Relaxed structures from a DFT study of interstitial Si in MgZnSe2 (P-4m2)

They can include metastable forms and reference structures, such as a clean host or a free molecule. Learned potentials proposed many of the starting structures, and made any amorphous part.

A periodic cell (Mg24Se48SiZn24, charge +4), relaxed in r2SCAN+rVV10:
97
Lattice="0 8.1612 11.6317 8.1612 -12.2419 0 8.1612 12.2419 0" pbc="T T T"
Mg 4.12 -4.106 0.018
Mg 8.156 -4.118 0.018
Mg 12.205 -4.105 0.012
Mg 8.157 0.007 0.004
Mg 4.136 4.107 0.02
Mg 8.167 4.119 0.048
Mg 12.203 4.106 0.019
Mg 8.164 8.18 0.015
Mg 4.199 0.008 0.121
Mg 12.119 0.011 0.121
Si 8.161 12.234 0.218
Se 8.161 -10.359 1.516
Se 8.163 -6.182 1.531
Se 4.088 -2.06 1.523
Se 8.161 -2.052 1.506
Se 12.232 -2.06 1.52
Se 8.163 2.048 1.53
Se 4.111 2.069 1.538
Se 12.217 2.071 1.537
Se 4.107 6.124 1.537
Se 12.222 6.12 1.54
Se 8.157 10.353 1.524
Se 8.165 6.183 1.554
Zn 6.104 -6.14 2.86
Zn 10.222 -6.14 2.856
Zn 6.143 -2.027 2.88
Zn 10.179 -2.03 2.879
Zn 6.157 2.067 2.93
Zn 10.169 2.068 2.929
Zn 6.132 6.125 2.925
Zn 10.197 6.122 2.926
Zn 2.182 1.995 2.987
Zn 14.142 1.997 2.988
Zn 5.987 10.241 2.995
Zn 10.332 10.242 2.997
Se 6.067 -4.091 4.229
Se 10.255 -4.092 4.227
Se 6.089 -0.01 4.274
Se 10.235 -0.008 4.272
Se 14.288 0.002 4.348
Se 2.049 4.07 4.258
Se 6.133 4.099 4.304
Se 10.195 4.097 4.306
Se 14.274 4.072 4.26
Se 6.147 8.189 4.28
Se 10.177 8.187 4.281
Se 2.042 0.001 4.351
Mg 8.161 -4.08 5.545
Mg 8.162 0.137 5.68
Mg 8.161 16.188 5.706
Mg 12.23 0.003 5.848
Mg 4.095 4.076 5.805
Mg 8.163 4.09 5.832
Mg 12.233 4.075 5.807
Mg 4.09 8.161 5.782
Mg 8.161 8.176 5.831
Mg 12.231 8.166 5.78
Mg 4.097 0.003 5.855
Mg 8.163 12.246 5.876
Se 8.16 -6.132 7.293
Se 8.171 -2.026 7.293
Se 8.17 2.031 7.347
Se 12.252 2.05 7.349
Se 4.093 6.143 7.35
Se 8.158 6.133 7.342
Se 12.218 6.146 7.345
Se 4.086 2.055 7.351
Se 4.103 10.169 7.366
Se 8.166 10.199 7.358
Se 12.232 10.165 7.37
Se 8.169 14.304 7.37
Zn 6.042 -1.685 8.634
Zn 10.296 -1.665 8.62
Zn 2.128 5.763 8.63
Zn 14.182 5.773 8.623
Mg 8.17 -4.077 8.699
Zn 6.128 2.124 8.699
Zn 10.214 2.125 8.702
Zn 6.119 14.209 8.713
Zn 10.219 14.203 8.72
Zn 6.16 6.122 8.75
Zn 10.156 6.12 8.754
Zn 6.167 10.214 8.765
Zn 10.165 10.208 8.763
Se 6.131 4.103 10.116
Se 10.189 4.101 10.119
Se 6.098 8.164 10.107
Se 10.221 8.161 10.11
Se 6.149 12.23 10.127
Se 10.187 12.223 10.13
Se 6.12 0.106 10.161
Se 10.218 0.107 10.163
Se 6.124 16.232 10.161
Se 10.204 16.223 10.163
Se 1.848 8.151 10.405
Se 14.474 8.16 10.393
Mg 8.169 -0.03 11.63

A periodic cell (Mg24Se48SiZn24), relaxed in r2SCAN+rVV10:
97
Lattice="0 8.1612 11.6317 8.1612 -12.2419 0 8.1612 12.2419 0" pbc="T T T"
Mg 8.2 -8.25 0.112
Se 4.472 2.152 1.274
Se 8.202 -6.134 1.531
Se 4.073 -2.077 1.513
Se 8.15 -2.064 1.508
Se 12.228 -2.019 1.506
Se 8.29 2.011 1.482
Se 12.224 2.009 1.472
Se 8.196 6.055 1.507
Se 12.28 6.092 1.502
Se 4.147 6.201 1.463
Se 8.11 10.081 1.51
Se 8.087 -10.387 1.619
Zn 10.277 -5.807 2.822
Zn 10.172 9.868 2.791
Zn 6.143 -6.139 2.907
Zn 6.123 -2.064 2.898
Zn 10.193 -1.922 2.879
Zn 6.324 2.039 2.894
Zn 10.258 2.025 2.907
Zn 14.16 1.981 2.937
Zn 10.241 5.984 2.877
Zn 6.158 6.096 2.885
Zn 6.079 10.141 2.925
Zn 2.926 2.589 2.976
Si 1.082 1.593 3.834
Se 6.138 -4.098 4.281
Se 10.214 -3.893 4.298
Se 14.17 -0.074 4.306
Se 6.06 0 4.252
Se 10.154 0.036 4.314
Se 10.26 4.016 4.311
Se 14.31 4.049 4.259
Se 6.196 4.059 4.282
Se 10.215 7.966 4.301
Se 6.123 8.11 4.299
Se 2.299 4.594 4.354
Se 10.018 11.641 4.463
Mg 0.171 3.803 5.576
Mg 8.181 -4.152 5.815
Mg 4.008 -0.056 5.776
Mg 8.094 -0.049 5.808
Mg 8.22 4.047 5.826
Mg 12.306 4.049 5.828
Mg 4.082 8.145 5.823
Mg 8.169 8.141 5.818
Mg 12.262 8.124 5.809
Mg 12.169 -0.045 5.86
Mg 4.227 4.152 5.911
Mg 7.996 12.237 5.906
Se 8.211 -6.283 7.209
Se 8.16 -2.09 7.332
Se 4.072 2.004 7.294
Se 8.154 1.992 7.331
Se 8.184 6.091 7.338
Se 12.28 6.092 7.331
Se 12.257 10.171 7.337
Se 12.227 2.012 7.354
Se 4.139 6.162 7.419
Se 8.115 10.144 7.386
Se 4.066 10.165 7.382
Se 8.182 14.268 7.412
Zn 14.379 6.089 8.629
Zn 6.133 -2.072 8.728
Zn 10.184 -2.08 8.743
Zn 6.118 1.971 8.708
Zn 10.178 2.005 8.731
Zn 2.016 6.074 8.674
Zn 10.23 6.089 8.696
Zn 10.194 10.165 8.695
Zn 6.125 14.299 8.705
Zn 10.226 14.258 8.746
Zn 6.179 6.109 8.76
Zn 6.105 10.144 8.761
Se 6.179 12.25 10.039
Se 6.185 -0.051 10.139
Se 10.18 -0.036 10.131
Se 6.132 4.023 10.077
Se 2.063 4.059 10.102
Se 10.195 4.057 10.089
Se 14.29 4.092 10.068
Se 2.02 8.111 10.107
Se 10.224 8.123 10.076
Se 14.318 8.109 10.063
Se 10.248 12.202 10.085
Se 6.131 8.122 10.152
Mg 4.143 12.388 11.501
Mg 8.157 4.047 11.613
Mg 4.107 4.053 11.607
Mg 12.258 4.146 11.572
Mg 4.058 8.128 11.627
Mg 8.2 8.128 11.615
Mg 12.274 8.142 11.575
Mg 8.191 12.207 11.586
Mg 12.274 12.221 11.611
Mg 8.156 16.233 11.586
Mg 8.153 20.281 11.628

A periodic cell (Mg24Se48SiZn24, charge -2), relaxed in r2SCAN+rVV10:
97
Lattice="0 8.1612 11.6317 8.1612 -12.2419 0 8.1612 12.2419 0" pbc="T T T"
Mg 12.253 -4.15 0.046
Mg 4.074 -4.086 0.008
Mg 8.172 -4.062 0.036
Mg 12.281 -0.051 0.004
Mg 0.165 0.147 0.04
Mg 3.944 3.852 0.037
Mg 8.121 4.101 0.037
Mg 12.267 4.066 0
Mg 8.265 -8.24 0.074
Mg 8.092 0.057 0.054
Mg 8.23 8.284 0.07
Se 5.087 1.813 1.119
Si 2.655 1.758 1.165
Se 8.194 -6.122 1.542
Se 4.126 -2.074 1.528
Se 12.293 -2.078 1.546
Se 12.224 2.003 1.496
Se 4.077 6.001 1.523
Se 12.246 6.101 1.524
Se 8.2 6.17 1.528
Se 8.201 -2.01 1.555
Se 8.391 2.082 1.583
Se 8.288 10.334 1.562
Se 7.889 -10.154 1.658
Zn 2.253 -0.486 2.148
Zn 6.127 -6.119 2.9
Zn 10.23 -6.072 2.929
Zn 6.129 -2.044 2.899
Zn 10.253 -2 2.927
Zn 6.145 6.141 2.875
Zn 6.237 10.249 2.884
Zn 14.112 2.026 3.01
Zn 10.331 2.06 2.986
Zn 10.232 6.222 2.998
Zn 6.427 1.99 3.072
Zn 1.937 2.247 3.275
Se 10.238 8.26 4.235
Se 6.12 -4.087 4.298
Se 10.233 -4.032 4.316
Se 6.146 4.088 4.291
Se 10.254 4.108 4.314
Se 14.221 4.102 4.327
Se 6.166 8.175 4.271
Se 6.144 -0.055 4.378
Se 10.231 0.009 4.35
Se 14.237 -0.025 4.365
Se 1.994 4.298 4.518
Se 10.149 12.319 4.547
Mg 8.158 -4.1 5.807
Mg 4.132 4.029 5.839
Mg 8.196 4.088 5.79
Mg 8.271 8.135 5.753
Mg 12.178 8.149 5.787
Mg 4.14 8.17 5.811
Mg 4.088 -0.026 5.894
Mg 8.186 -0.029 5.87
Mg 12.236 0.004 5.91
Mg 16.216 4.041 5.874
Mg 12.23 4.156 5.894
Mg 8.086 12.193 5.925
Se 8.077 -6.145 7.321
Se 8.145 2.064 7.316
Se 4.145 6.089 7.286
Se 8.235 6.098 7.312
Se 8.162 -2.075 7.353
Se 4.111 2.023 7.402
Se 12.268 2.094 7.37
Se 12.265 6.176 7.427
Se 8.164 10.13 7.377
Se 4.107 10.183 7.37
Se 12.26 10.161 7.389
Se 8.144 14.267 7.4
Zn 2.03 6.038 8.562
Zn 6.189 6.052 8.649
Zn 10.213 -2.057 8.738
Zn 10.184 2.096 8.692
Zn 10.205 10.176 8.747
Zn 6.132 -2.056 8.759
Zn 6.154 2.015 8.774
Zn 10.209 6.153 8.77
Zn 14.297 6.16 8.815
Zn 6.146 10.195 8.77
Zn 10.203 14.248 8.754
Zn 6.128 14.299 8.8
Se 2.035 8.033 9.899
Se 10.175 0.06 10.002
Se 6.186 8.062 9.993
Se 6.184 -0.014 10.148
Se 2.051 4.077 10.08
Se 6.143 4.068 10.123
Se 10.215 4.097 10.137
Se 10.191 12.218 10.135
Se 6.075 12.26 10.126
Se 10.189 8.162 10.174
Se 14.361 8.187 10.178
Se 6.155 16.346 10.186
Mg 4.082 7.997 11.452

A periodic cell (Mg24Se48SiZn24, charge -1, atomic moments summing to 0.5 μB), relaxed in r2SCAN+rVV10:
97
Lattice="0 8.1612 11.6317 8.1612 -12.2419 0 8.1612 12.2419 0" pbc="T T T"
Mg 8.146 -4.07 0.007
Mg 12.235 -4.144 0.037
Mg 12.246 -0.055 -0.001
Mg 0.082 0.117 0.038
Mg 4.051 3.971 0.002
Mg 8.205 8.233 0.048
Mg 8.131 -8.191 0.054
Se 4.999 1.823 1.013
Si 2.709 1.527 1.367
Se 8.14 -6.108 1.54
Se 4.16 -2.152 1.492
Se 12.274 -2.08 1.54
Se 8.197 -2.022 1.528
Se 12.165 1.992 1.496
Se 8.326 2.056 1.522
Se 4.06 6.024 1.542
Se 8.174 6.138 1.523
Se 12.208 6.058 1.523
Se 8.229 10.296 1.536
Se 7.849 -10.142 1.638
Zn 2.208 -0.77 2.173
Zn 6.076 -6.134 2.907
Zn 10.177 -6.022 2.904
Zn 6.152 -2.074 2.895
Zn 10.236 -1.996 2.914
Zn 6.138 6.133 2.888
Zn 6.189 10.232 2.902
Zn 6.39 1.994 3.012
Zn 14.054 2.03 3.007
Zn 10.256 2.052 2.968
Zn 10.196 6.204 2.999
Zn 1.727 2.408 3.223
Se 10.217 8.255 4.211
Se 6.109 -4.1 4.297
Se 10.212 -4.014 4.308
Se 6.107 -0.043 4.314
Se 10.192 0.013 4.329
Se 14.211 -0.024 4.349
Se 6.106 4.06 4.271
Se 10.195 4.087 4.303
Se 14.172 4.09 4.333
Se 6.15 8.158 4.274
Se 10.111 12.418 4.441
Se 1.935 4.369 4.518
Mg 8.261 8.12 5.734
Mg 8.144 -4.102 5.811
Mg 4.04 -0.021 5.826
Mg 8.143 -0.035 5.836
Mg 4.084 4.025 5.818
Mg 8.156 4.029 5.786
Mg 12.157 8.122 5.763
Mg 4.116 8.152 5.807
Mg 12.203 -0.009 5.883
Mg 12.168 4.112 5.887
Mg 16.164 4.083 5.895
Mg 8.079 12.197 5.881
Se 8.141 -2.065 7.34
Se 8.156 2.015 7.336
Se 4.121 6.08 7.29
Se 8.236 6.066 7.263
Se 8.155 10.129 7.333
Se 12.228 10.162 7.324
Se 8.08 -6.119 7.361
Se 4.084 2.012 7.357
Se 12.221 2.052 7.378
Se 12.251 6.145 7.39
Se 4.089 10.177 7.354
Se 8.125 14.271 7.363
Zn 6.205 6.027 8.598
Zn 2.031 6.055 8.607
Zn 6.089 -2.069 8.711
Zn 10.195 -2.078 8.698
Zn 6.123 2.001 8.734
Zn 10.206 6.108 8.737
Zn 6.137 10.183 8.732
Zn 10.192 10.168 8.704
Zn 10.183 14.255 8.72
Zn 10.176 2.017 8.75
Zn 14.265 6.153 8.807
Zn 6.11 14.317 8.755
Se 6.214 8.041 9.946
Se 2.029 8.071 9.965
Se 6.116 -0.026 10.103
Se 10.163 -0.042 10.109
Se 2.037 4.063 10.077
Se 6.132 4.051 10.081
Se 10.199 4.064 10.128
Se 10.195 8.137 10.117
Se 10.18 12.212 10.088
Se 6.108 12.261 10.074
Se 14.29 4.093 10.17
Se 14.313 8.192 10.155
Mg 4.141 7.876 11.402
Mg 4.076 3.993 11.604
Mg 8.129 8.172 11.624
Mg 12.224 12.201 11.616
Mg 8.139 12.263 11.627

A periodic cell (Mg24Se48SiZn24, charge +1, atomic moments summing to 0.5 μB), relaxed in r2SCAN+rVV10:
97
Lattice="0 8.1612 11.6317 8.1612 -12.2419 0 8.1612 12.2419 0" pbc="T T T"
Mg 12.228 -4.106 0
Mg 4.068 4.054 0.001
Mg 8.149 4.088 0.003
Mg 8.193 8.169 0.021
Mg 3.943 -0.063 0.112
Se 4.61 -2.294 1.285
Se 8.105 -10.137 1.531
Se 8.152 -6.106 1.521
Se 12.226 -2.053 1.499
Se 8.299 -2.036 1.493
Se 8.137 2.044 1.524
Se 12.214 2.012 1.522
Se 12.257 6.046 1.52
Se 4.073 6.102 1.524
Se 8.174 6.131 1.542
Se 4.059 2.04 1.573
Se 7.957 10.289 1.553
Si 1.76 -0.706 2.155
Zn 11.018 9.492 2.809
Zn 6.135 -6.143 2.913
Zn 10.197 -6.044 2.89
Zn 10.258 -2.039 2.934
Zn 6.124 2.048 2.92
Zn 10.175 1.992 2.892
Zn 14.228 2.062 2.917
Zn 2 2.304 2.891
Zn 10.22 5.945 2.884
Zn 6.108 6.103 2.897
Zn 6.394 -2.103 2.973
Zn 5.95 10.215 3.018
Se 6.168 -4.122 4.326
Se 10.22 -4.058 4.313
Se 6.08 -0.037 4.256
Se 10.173 -0.016 4.298
Se 14.192 0.031 4.317
Se 10.188 3.992 4.314
Se 6.111 4.08 4.3
Se 14.258 4.081 4.307
Se 2.014 4.219 4.341
Se 6.115 8.143 4.298
Se 10.283 7.938 4.376
Se 10.001 12.469 4.351
Mg 4.039 -0.013 5.766
Mg 8.125 -0.026 5.795
Mg 4.077 4.088 5.826
Mg 8.143 4.083 5.834
Mg 12.227 4.052 5.84
Mg 16.285 4.084 5.836
Mg 4.086 8.149 5.845
Mg 8.146 8.183 5.815
Mg 8.201 -4.108 5.855
Mg 12.17 0.011 5.865
Mg 12.335 8.091 5.907
Mg 7.979 12.259 5.923
Se 8.148 -2.048 7.337
Se 4.04 2.016 7.299
Se 8.179 2.009 7.304
Se 8.154 6.141 7.336
Se 12.209 10.207 7.299
Se 8.152 -6.139 7.371
Se 12.236 2.038 7.386
Se 4.082 6.11 7.358
Se 12.245 6.063 7.396
Se 4.072 10.194 7.353
Se 8.133 10.189 7.364
Se 8.132 14.313 7.386
Zn 6.123 1.996 8.629
Zn 6.096 -2.029 8.688
Zn 10.192 -2.042 8.715
Zn 10.182 2.028 8.742
Zn 2.04 6.111 8.712
Zn 10.173 6.118 8.74
Zn 6.115 6.158 8.739
Zn 10.193 10.198 8.717
Zn 10.186 14.265 8.73
Zn 14.286 6.105 8.756
Zn 6.086 10.166 8.767
Zn 6.102 14.29 8.771
Se 6.196 4.029 9.983
Se 6.096 0 10.068
Se 10.186 -0.015 10.114
Se 2.052 4.075 10.116
Se 10.191 4.071 10.109
Se 2.01 8.147 10.079
Se 10.167 8.167 10.098
Se 14.226 8.183 10.072
Se 6.111 12.228 10.121
Se 10.188 12.232 10.104
Se 6.026 8.153 10.172
Se 6.143 16.327 10.162
Mg 4.182 3.847 11.455
Mg 8.107 -3.979 11.558
Mg 8.126 0.04 11.599
Mg 8.147 4.077 11.618
Mg 8.121 8.175 11.619
Mg 12.207 8.15 11.617
Mg 12.236 12.183 11.609

A periodic cell (Mg24Se48SiZn24, charge +3, atomic moments summing to 0.6 μB), relaxed in r2SCAN+rVV10:
97
Lattice="0 8.1612 11.6317 8.1612 -12.2419 0 8.1612 12.2419 0" pbc="T T T"
Mg 4.114 -4.105 0.013
Mg 8.166 -4.129 0.011
Mg 12.22 -4.096 0.004
Mg 8.149 0.007 0
Mg 4.115 4.107 0.011
Mg 8.163 4.125 0.025
Mg 12.22 4.094 0.006
Mg 8.153 8.215 0.007
Mg 4.218 0.015 0.125
Mg 12.107 0.008 0.076
Si 8.155 12.252 0.248
Se 8.162 -6.191 1.529
Se 4.101 -2.059 1.524
Se 8.178 -2.058 1.508
Se 12.268 -2.047 1.514
Se 4.112 2.076 1.546
Se 8.168 2.057 1.521
Se 12.241 2.054 1.531
Se 4.098 6.127 1.53
Se 12.234 6.115 1.53
Se 8.156 6.196 1.523
Se 8.222 -10.311 1.574
Se 8.222 10.329 1.567
Zn 6.11 -6.129 2.876
Zn 10.219 -6.126 2.871
Zn 6.157 -2.037 2.883
Zn 10.208 -2.036 2.874
Zn 10.18 2.05 2.922
Zn 6.167 2.06 2.931
Zn 6.128 6.122 2.904
Zn 10.194 6.123 2.892
Zn 2.189 2.041 3.007
Zn 14.176 2.002 2.978
Zn 6.033 10.237 2.992
Zn 10.35 10.233 3.005
Se 10.242 -4.086 4.25
Se 6.092 -4.09 4.26
Se 2.042 0.017 4.333
Se 6.116 -0.014 4.281
Se 10.228 -0.018 4.279
Se 2.048 4.106 4.297
Se 6.127 4.1 4.297
Se 10.183 4.091 4.273
Se 14.293 4.075 4.269
Se 6.149 8.18 4.272
Se 10.174 8.171 4.269
Se 6.13 12.244 4.345
Mg 8.171 -4.086 5.628
Mg 8.171 0.068 5.745
Mg 4.099 0.038 5.832
Mg 12.222 4.04 5.775
Mg 4.1 4.088 5.826
Mg 8.163 4.079 5.824
Mg 4.097 8.169 5.782
Mg 8.162 8.172 5.83
Mg 12.219 8.156 5.779
Mg 8.162 16.242 5.765
Mg 12.226 -0.003 5.853
Mg 8.17 12.261 5.877
Se 8.152 -6.114 7.346
Se 8.14 6.125 7.338
Se 12.162 6.102 7.28
Se 12.17 10.201 7.299
Se 8.157 -2.057 7.35
Se 8.167 2.023 7.354
Se 12.255 2.042 7.354
Se 4.085 2.062 7.365
Se 4.096 6.156 7.352
Se 4.093 10.168 7.368
Se 8.149 10.205 7.352
Se 8.168 14.313 7.38
Zn 5.937 -1.886 8.695
Zn 10.309 -1.865 8.737
Zn 6.129 2.069 8.718
Zn 10.211 2.079 8.703
Zn 2.149 5.915 8.706
Zn 14.08 5.958 8.689
Zn 10.149 6.108 8.735
Zn 10.16 10.211 8.748
Zn 10.215 14.244 8.734
Zn 6.119 14.261 8.735
Mg 8.113 -4.087 8.829
Zn 6.149 6.11 8.753
Zn 6.151 10.218 8.756
Se 14.103 8.148 10.029
Se 6.12 0.019 10.125
Se 10.206 0.046 10.145
Se 6.13 4.079 10.116
Se 10.198 4.082 10.108
Se 14.283 4.067 10.131
Se 6.1 8.163 10.099
Se 10.182 8.156 10.086
Se 6.133 12.247 10.115
Se 10.195 12.235 10.117
Se 10.2 16.281 10.155
Se 1.995 8.154 10.302
Mg 8.156 -0.045 11.627

A periodic cell (Mg12Se24SiZn12, charge +2), relaxed in r2SCAN+rVV10 with forces of up to 0.12 eV/Å left:
49
Lattice="-4.0806 -8.1612 -5.8158 4.0806 -8.1612 5.8158 -8.1612 4.0806 5.8158" pbc="T T T"
Zn -2.45 -10.258 -3.089
Zn -6.158 -6.103 -2.929
Se -2.088 -12.201 -1.577
Se -1.968 -8.201 -1.635
Se -2.082 -4.085 -1.582
Se -6.118 -8.13 -1.526
Se -6.159 -4.089 -1.529
Mg -4.049 -8.248 -0.07
Mg -4.106 -4.014 -0.065
Mg -8.198 -4.031 -0.043
Mg -0.051 -12.201 0.057
Mg -0.003 -8.091 0.136
Se -3.833 -6.131 1.345
Se -0.276 -2.004 1.391
Se -0.041 -14.271 1.498
Se -4.055 -10.21 1.507
Se -8.347 -6.119 1.519
Se 0.079 -6.019 1.504
Se -8.209 -2.038 1.496
Se -4.159 -2.025 1.494
Se -0.021 -10.167 1.574
Zn -6.093 -10.304 2.818
Zn -10.241 -1.987 2.83
Zn -6.173 -1.965 2.817
Zn -2.066 -10.195 2.947
Zn -1.906 -6.093 2.911
Zn -2.194 -2.006 2.934
Zn -5.426 -6.233 3.021
Si -8.132 -6.008 3.901
Se -6.134 -8.199 4.223
Se -6.153 -4.148 4.17
Se -6.148 -12.264 4.268
Se -2.079 -8.125 4.262
Se 1.983 -8.138 4.256
Se -2.085 -4.062 4.268
Se -6.12 -0.008 4.277
Mg -8.204 0.027 5.72
Mg -4.076 -8.155 5.826
Mg -0.043 -8.139 5.795
Mg -4.085 -4.114 5.832
Mg -0.058 -4.088 5.816
Mg -4.078 -0.067 5.788
Se -4.101 -6.132 7.338
Se -0.015 -6.118 7.324
Se -4.072 -2.064 7.321
Zn -6.118 -6.105 8.723
Zn -2.043 -6.137 8.693
Zn -6.075 -2.051 8.708
Mg -4.134 -4.016 11.553

A periodic cell (Mg12Se24SiZn12, charge +4), relaxed in r2SCAN+rVV10 with forces of up to 0.11 eV/Å left:
49
Lattice="-4.0806 -8.1612 -5.8158 4.0806 -8.1612 5.8158 -8.1612 4.0806 5.8158" pbc="T T T"
Zn -6.212 -6.105 -2.888
Se -6.154 -8.181 -1.664
Se -2.033 -8.001 -1.632
Se -2.052 -4.284 -1.606
Se -6.195 -4.043 -1.617
Se -2.001 -12.223 -1.524
Mg -4.266 -8.225 -0.062
Mg -8.245 -4.088 -0.126
Mg -4.29 -4.058 -0.034
Zn -2.03 -6.116 0.135
Se -4.049 -10.201 1.428
Se -8.17 -6.104 1.413
Se -4.106 -2.051 1.433
Se -0.013 -10.206 1.5
Se -4.058 -6.149 1.463
Se -0.013 -6.138 1.484
Se -0.042 -2.041 1.47
Se 0.121 -14.288 1.565
Se -8.283 -2.044 1.556
Zn -10.204 -6.398 2.645
Zn -6.103 -10.217 2.756
Zn -2.084 -10.158 2.849
Si -10.198 -2.052 2.798
Zn -2.103 -2.085 2.836
Zn -6.309 -6.158 2.949
Zn -6.047 -2.038 2.908
Zn -2.045 -6.149 3.06
Se -6.147 -12.214 4.165
Se -6.115 -8.204 4.176
Se -6.058 -4.105 4.184
Se -2.023 -4.067 4.233
Se -6.09 0.021 4.164
Se -2.074 -8.206 4.291
Se 2.035 -8.11 4.303
Mg -4.145 -8.114 5.74
Mg -4.074 -0.008 5.706
Mg -8.072 -8.12 5.756
Mg -0.039 -8.143 5.791
Mg -7.979 -4.136 5.777
Mg -4.037 -4.112 5.758
Mg -0.006 -4.081 5.759
Mg -7.976 0.035 5.776
Se -4.073 -2.038 7.226
Se -4.056 -6.138 7.301
Se 0.041 -6.104 7.262
Zn -6.094 -5.741 8.451
Zn -1.979 -6.083 8.637
Zn -5.842 -2.008 8.827
Mg -4.018 -4.125 11.548

A periodic cell (Mg12Se24SiZn12, charge +4), relaxed in r2SCAN+rVV10:
49
Lattice="-4.0806 -8.1612 -5.8158 4.0806 -8.1612 5.8158 -8.1612 4.0806 5.8158" pbc="T T T"
Zn -2.055 -10.204 -2.886
Zn -6.557 -6.148 -2.634
Zn -2.017 -6.133 -2.627
Se -2.092 -12.244 -1.559
Se -6.102 -8.21 -1.586
Se -6.029 -4.09 -1.575
Se -2.043 -8.208 -1.494
Se -1.997 -4.05 -1.501
Mg -0.207 -12.085 0.026
Mg -8.075 -8.178 0.011
Mg -4.105 -8.156 -0.011
Mg -7.97 -4.227 -0.003
Mg -4.019 -4.152 0.01
Mg -0.163 -0.186 -0.004
Mg -0.056 -8.138 0.074
Mg 0.003 -4.123 0.051
Se 0.213 -14.302 1.391
Se -8.345 -2.019 1.367
Se -4.049 -10.196 1.503
Se -4.064 -2.052 1.455
Se 0.03 -2.093 1.548
Se -0.012 -10.169 1.575
Se -8.152 -6.17 1.57
Se -4.043 -6.162 1.556
Se -0.003 -6.122 1.554
Zn -6.133 -10.207 2.622
Zn -6.081 -5.673 2.621
Zn -2.032 -2.099 2.837
Zn -2.056 -10.165 2.909
Zn -1.991 -6.095 2.943
Zn 2.009 -6.11 2.909
Zn 1.979 -10.197 2.955
Zn -5.622 -2.031 3.221
Se -2.02 -8.151 4.271
Se 2.015 -8.144 4.253
Se -6.163 -4.054 4.349
Se -2.093 -4.063 4.267
Se -6.094 0.014 4.342
Se -6.101 -12.04 4.442
Se -6.16 -8.372 4.443
Mg -0.056 -4.012 5.737
Si -6.121 -10.201 5.821
Mg 0.011 -8.16 5.771
Mg -3.959 -7.951 5.783
Mg -4.06 -4.068 5.821
Se -0.026 -6.078 7.27
Se -4.139 -2.037 7.326
Se -4.13 -6.055 7.402
Zn -2.051 -6.562 8.4

A periodic cell (Mg12Se24SiZn12, charge +4), relaxed in r2SCAN+rVV10 with forces of up to 0.13 eV/Å left:
49
Lattice="-4.0806 -8.1612 -5.8158 4.0806 -8.1612 5.8158 -8.1612 4.0806 5.8158" pbc="T T T"
Zn -6.181 -6.116 -2.771
Se -2.132 -12.111 -1.58
Se -6.126 -8.137 -1.486
Se -6.147 -4.068 -1.485
Se -2.088 -8.1 -1.449
Se -1.966 -3.994 -1.425
Mg -4.136 -12.085 -0.013
Mg -8.146 -8.083 0.05
Mg -4.124 -8.146 0.112
Mg -8.153 -4.031 0.091
Mg -4.142 -4.028 0.08
Si 0.034 -16.061 0.195
Mg 0 -4.295 0.292
Se -0.002 -1.748 1.408
Se -0.159 -10.231 1.514
Se 0.018 -14.244 1.561
Se -4.142 -10.183 1.65
Se -8.112 -6.064 1.555
Se -4.047 -6.075 1.554
Se -8.162 -1.959 1.559
Se -4.152 -1.963 1.557
Se 0.054 -6.277 1.727
Zn -6.183 -10.02 2.945
Zn -6.066 -6.05 2.922
Zn -10.062 -5.967 2.945
Zn -6.167 -2.06 2.946
Zn -2.138 -10.173 3.028
Zn -2.079 -6.118 2.974
Zn -10.06 -2.048 3.016
Zn -2.192 -1.949 2.953
Se -2.022 -4.011 4.227
Se -6.118 -4.041 4.331
Mg -8.141 2.075 4.261
Se -6.118 -8.057 4.35
Se -1.969 -8.133 4.35
Se -6.221 0.084 4.376
Se -6.349 -12.125 4.547
Se 2.342 -8.045 4.529
Mg -8.241 -8.096 5.689
Mg -4.043 -8.157 5.779
Mg 0.072 -8.143 5.835
Mg -8.152 -4.083 5.82
Mg -4.042 -3.953 5.762
Se 0.127 -6.032 7.263
Se -4.063 -6.059 7.366
Se -4.065 -1.986 7.355
Zn -6.276 -6.542 8.331
Zn -1.848 -6.533 8.357
Zn -6.009 -1.896 8.753
